DFT results

HSE06 hybrid DFT predicts that Mg₂Fe₃Ga (R-3m) has a calculated VBM–CBM gap of 0.00 eV. HSE06 hybrid DFT gives Y₃Zn₂Ga (P-3m1) (+2.4% biaxial strain in the (0001) plane) a calculated VBM–CBM gap of 0.00 eV.